formula, space group, functional, volume [Å³/atom]
CaSc3Rh4, "R-3m, #166", r2SCAN, 17.1